First-principles data

At the r2SCAN+rVV10 level, tetragonal (P42/nmc) ZrO2 with Mg on 3.12% of the cation sites and compensating vacancies on 1.56% of the O sites (clamped to the polar phase's (001) plane at -2% biaxial strain, in its own lowest orientation, one quasi-random Zr31MgO63 cell) shows a Born effective charge Z* of Mg (average) of 2.33 e, a Born effective charge Z* of Zr (average) of 5.43 e and a Born effective charge Z* of O (average) of -2.71 e.

According to ωB97M-V//ωB97X-D3(BJ), gas-phase PO(OH)2 fragmentation yielding PO(OH) and OH (remark: not checked against measurements) has a bond dissociation energy (BDE) at 0 K of 2.25 eV.

According to PBEsol ΔSCF on r2SCAN+rVV10 geometries, an S atom (in SH; bonded to H, and to 3 Mo of the surface) of reacted H2S (split into SH (on Mo) and H (on Mo)) on Mo(110), with half a layer of O in threefold hollows (2×1) (coverage 0.89 per nm²) (remark: not checked against measurements; other products may be lower) has a S 2p3/2 binding energy shift relative to S bonded to 2 H in gas-phase H2S, with the work function of the adsorbate-free surface added of -2.83 eV.

At the scalar-relativistic PBE0 level, a free pair of neutral chlorine and mercury atoms (lowest electronic state found, relative to the separate atoms) (remark: not checked against measurements) shows a pair potential V(r) at r = 1.3 Å of 41.10 eV, a pair potential V(r) at r = 1.4 Å of 26.58 eV, a pair potential V(r) at r = 1.5 Å of 16.82 eV, a pair potential V(r) at r = 1.6 Å of 10.29 eV, a pair potential V(r) at r = 1.8 Å of 3.084 eV and a pair potential V(r) at r = 2 Å of 0.100 eV.

According to LAK on r2SCAN geometries, an O atom (bonded to 1 In, 1 Ga and 2 Zn at 1.90 to 2.38 Å) in amorphous oxide with a metal composition of In:Ga:Zn = 2:1:3 (defect-free, quenched sample 2) (remark: such values missed their lab check; a learned potential made the glass) has a ¹⁷O C_Q of -2.82 MHz.

According to PBE0-D3(BJ)//ωB97X-D3(BJ), gaseous SiHF3 (name: trifluorosilane) (remark: not checked against measurements; the ion is at best metastable) has a vertical photodetachment energy of the anion of 1.91 eV.

At the a mean-field microkinetic model on r2SCAN+rVV10//rev-vdW-DF2 (worse than guessing on published processes) level, thermal atomic layer deposition of Ir on Ir(111) from IrF6 and HCOOH, with IrF6 dosed first (doses: 10 Pa for 2 s then 100 Pa for 10 s, with 5 s purges) (remark: this model missed its lab check; no growth of Ir; that may be false, as this functional puts deposition too far uphill) shows a net Ir growth per cycle at 200 °C of 0.00 atoms/nm², a net Ir growth per cycle at 300 °C of 0.00 atoms/nm² and a net Ir growth per cycle at 400 °C of 0.00 atoms/nm².

At the DD-r2SCAN level, a pair made of O-site N and an O monovacancy in hafnium oxide (Pca21, orthorhombic) (in its lowest form at each charge) (remark: not checked against measurements) shows a defect relaxation volume for q = 0 of 0.7 Å³.

According to RPBE on rescaled r2SCAN geometries (VASP), substitutional Ge on the Al site at the (111) intrinsic stacking fault in aluminum (Fm-3m, cubic) (relative to its site in the bulk) (remark: not checked against measurements) has an E_seg (hexagonal stacking, 1.2 Å from the fault midplane) of -0.063 eV and a site energy at 3.5 Å from the fault center (cubic stacking) of -0.006 eV.

According to LAK on r2SCAN geometries, a Zn atom (bonded to 4 O; 2.11 Å from the defect) at an O vacancy holding one H (charge -1; as H on metal; the missing O was bonded to 2 Ga and 2 Zn; nearest metals Ga at 1.3 Å, Zn at 1.8 Å, Zn at 2.1 Å, Zn at 3.2 Å and Zn at 3.4 Å) in gallium zinc oxide (amorphous, 1 Ga per 1 Zn) (remark: such values missed their lab check; a learned potential made the glass; metals trap two of the electrons, and in HSE06 such forms are almost never as stable as charge +1) has a C_Q (e²qQ/h) of ⁶⁷Zn of -16.8 MHz.

According to r2SCAN-D4/SMD//B3LYP-D4, the HF-induced splitting of the Si–N bond in a water-solvated silicon nitride cluster (SiF3-NH2) (3 further explicit waters, etchant at 1 mol/L, associative path) (remark: this method missed its lab check; in ωB97M-V/SMD it lies below a neighboring minimum, so is no barrier from that side) has a relative free energy of the second transition structure (H transfer) at 25 °C, with the sum of the isolated reactants set to zero of -23.2 kJ/mol.

According to transition-state theory on r2SCAN+rVV10, (1-ethyl-1,4-cyclohexadiene)(ethylbenzene)ruthenium adsorbed on a full inhibitor layer of acetic acid (bound by AcOH + OH* → C2H3O2* + H2O; 3.4 per nm²), less one molecule per cell, on amorphous SiO2 film surface with an areal OH density of 4.1/nm² (1.45 nm² cell, gas at 10 Pa) (remark: not checked against measurements; crowded by its periodic images; one patch of a glass that a learned potential made; the slab has a lower form; with estimated vibrations) has a log10 of the equilibrium fractional coverage of the molecular (non-dissociated) precursor state at 250 °C, ignoring its reactions of -8.3.

At the ωB97M-V/SMD//B3LYP-D4 level, the first intermediate in the aqueous cleavage of the Si-O bond of Si(CH2Cl)(OH)2-OSiH3 (a cluster model of a low-k film or a silane's monolayer) by HF with H3O⁺ (3 further explicit waters, etchant at 1 mol/L, its parts already together, associative path; at this point: adduct) shows a Wiberg index of the scissile Si–O bond to the leaving group of 0.71, an IAO atomic charge at the Si centre of 1.83 e, an IAO charge q(O) of the leaving atom of -1.01 e and a WBI(Si–F, new bond) of 0.51.

At the optB88-vdW//rev-vdW-DF2 level, CH3NCH2 on Si-precovered (8.8 nm⁻²), Si-terminated C54-TiSi2(111) (1.36 nm² cell) (remark: the same calculation in rev-vdW-DF2 missed its lab check on clean surfaces) shows an adsorption energy ΔE_ads (exothermic negative) of -1.40 eV and a change in adsorption energy relative to the clean surface (positive = weaker binding) of 0.33 eV.

At the r2SCAN meta-GGA level, an O atom (bonded to 1 Ga and 2 Zn; to 1 Ga and 3 Zn without the defect; 2.64 Å from the defect) at an O vacancy (charge +2; the missing O was bonded to 1 Ga and 3 Zn; nearest metals Zn at 2.3 Å, Zn at 2.4 Å, Ga at 2.7 Å, Zn at 2.7 Å and Zn at 3.2 Å) in gallium zinc oxide (amorphous, 1 Ga per 5 Zn) (remark: not checked against measurements; a learned potential made the glass; without the cell's charged background, about 0.2 eV higher per unit of positive charge; with the core hole its sign may differ) shows an initial-state oxygen 1s core-electron binding energy minus its mean value in the film without defects of 0.17 eV and an initial-state O 1s core-level binding energy shift relative to the same atom in the defect-free structure of -0.06 eV.

According to rev-vdW-DF2, atomic H adsorbed on Mo/Si-terminated tetragonal MoSi2(110) has a net charge of the adsorbed species by Bader analysis of -0.34 e, a change in work function due to adsorption of one adsorbate per 1.25 nm² of 0.17 eV and a highest-frequency harmonic mode of the adsorbate of 1668 1/cm.

According to r2SCAN+rVV10, a 5-atom Ag cluster on Cu(100) (unreacted with the surface) (remark: this method missed its lab check; a larger cell may hold a lower, longer shape) has an energy of the heaped or upright form less the flat-lying form of 0.71 eV.

According to detailed balance with unit sticking on RPBE//rev-vdW-DF2, HCN* on Al/Co-terminated CoAl(110) (remark: the same calculation in rev-vdW-DF2 missed its lab check on binding energies) has a log10 of the desorption rate constant in s⁻¹ at 200 °C of 1.9, a log10 of the desorption rate constant in s⁻¹ at 300 °C of 4.6 and a log10 of the desorption rate constant in s⁻¹ at 400 °C of 6.4.

According to ωB97M-V/SMD//B3LYP-D4, the aqueous oxidation of the Ge-Ge bond of Ge(GeH3)(SiH3)(OH)-GeH3 (a cluster model of SiGe) by HO2⁻ (3 further explicit waters, etchant at 1 mol/L, an alternative to the lowest path found, multistep oxidation) (remark: this method missed its lab check; rough, as a constrained structure stands in for a saddle; ωB97M-V's barriers for Ge and SiGe are far above those from measured etch rates) has a largest free energy barrier at 25 °C measured from the reactants or any preceding minimum of 86.1 kJ/mol.

At the HSE06 hybrid DFT level, O2 on P's site in free-standing monolayer phosphorene (remark: not checked against measurements) shows a formation energy when neutral (from O2 gas and black P) of -3.26 eV and a formation energy when neutral (with P from the monolayer itself and the rest from the elements) of -3.25 eV.

At the ωB97M-V//PBE0-D3(BJ) level, the gas-phase reaction SiI4 → SiI3 + I shows a ΔH_diss(298 K) of the bond of 262.9 kJ/mol, a ΔrG (298 K, 1 bar) of 217 kJ/mol, a ΔrG (500 K, 1 bar) of 184 kJ/mol and a ΔrG (700 K, 1 bar) of 152 kJ/mol.

At the rev-vdW-DF2 level, a substitutional fluorine impurity on a host site 2.2 Å below the stepped (211) face of rhodium shows a z(F) − z(top atoms of clean surface) of -2.76 Å, a displacement Δr of F from its nominal lattice site of 0.56 Å, a F–Rh NN distance of 2.28 Å, a Bader charge on F of -0.66 e and a maximum relaxation distance of any host atom of 0.11 Å.

According to ωB97M-V/SMD//B3LYP-D4, the oxidative attack of HO2⁻ on the Si–Si bond of the SiH(OH)2–SiH3 cluster model of Si in water (3 further explicit waters, etchant at 1 mol/L, multistep oxidation) (remark: this method missed its lab check) has a G(reactant complex) − G(separated reactants) at 25 °C of -13.6 kJ/mol, a G(TS1) − G(separated reactants) for Si–O formation at 25 °C of 12.2 kJ/mol, a Gibbs free energy of the intermediate (adduct) relative to the separated reactants at 25 °C of -5.1 kJ/mol, a TS2 free energy relative to the sum of the isolated reactants (Si-O forms as Si-Si and O-O break with H transfer, T = 25 °C) of 14.8 kJ/mol and a free energy of the product complex with respect to the isolated reactants at 25 °C of -557.2 kJ/mol.

At the r2SCAN+rVV10 level, a shorted capacitor of tetragonal (P4mm) PbTiO3 (001) between RuO2-ended SrRuO3(001) electrodes (17 cation planes thick, ending in PbO, at -2% biaxial strain, cubic perovskite SrRuO3 strained to fit the film, abrupt single-domain model) (remark: not checked against measurements; sensitive to spin; carriers spilled into the film in r2SCAN+rVV10, so barriers and fields reflect a pinned band edge, not the interface) shows an electric flux density D at mid-thickness of the film of 91.5 μC/cm2.